DFT results

VIrGe (F-43m) (fixed VCoGe cell) was studied in HSE06 hybrid DFT, where its calculated smallest direct gap equals 2.192 eV.